Within r2SCAN+rVV10 shifted to the HSE06 gap, InOCl in Pmmn is found to have an E_onset (direct absorption, α = 1/μm) of 4.52 eV, a computed absorption edge offset above E_g of 0.52 eV, an E_onset (direct absorption, α = 10/μm) of 4.96 eV, an absorption coefficient at 589 nm from direct transitions of 0.00 per μm and an ideal solar conversion efficiency of a 0.5 micron thick PV cell without phonon-assisted absorption of 0.0 %.
K3BrCl2 in P-3m1 was studied in r2SCAN+rVV10 shifted to the HSE06 gap, where its E_onset (direct absorption, α = 1/μm) equals 5.94 eV, its computed absorption edge offset above E_g equals 0.05 eV, its E_onset (direct absorption, α = 10/μm) equals 6.96 eV, its absorption coefficient at 589 nm from direct transitions equals 0.00 per μm and its ideal solar conversion efficiency of a 0.5 micron thick PV cell without phonon-assisted absorption equals 0.0 %.
Within r2SCAN+rVV10 shifted to the HSE06 gap, C3H12BN in P21/c is found to have an E_onset (direct absorption, α = 1/μm) of 7.86 eV, a computed absorption edge offset above E_g of 0.23 eV, an E_onset (direct absorption, α = 10/μm) of 8.20 eV, an absorption coefficient at 589 nm from direct transitions of 0.00 per μm and an ideal solar conversion efficiency of a 0.5 micron thick PV cell without phonon-assisted absorption of 0.0 %.
Within r2SCAN+U shifted to the HSE06 gap, CrCmTeO6 in P-31c is found to have an E_onset (direct absorption, α = 1/μm) of 4.73 eV, a computed absorption edge offset above E_g of 0.68 eV, an E_onset (direct absorption, α = 10/μm) of 5.17 eV, an absorption coefficient at 589 nm from direct transitions of 0.00 per μm and an ideal solar conversion efficiency of a 0.5 micron thick PV cell without phonon-assisted absorption of 0.0 %.